First-principles data

DFT-PBEsol predicts that LaSb in P63/mmc has an energy relative to the Pm-3m structure of 74.79 meV/atom. PET-OMAD-S (machine-learned potential) predicts that Si in Cmcm (remark: doubtful: it includes the strain energy of another functional's geometry) has an energy relative to the Pm-3m structure of -5.88 meV/atom.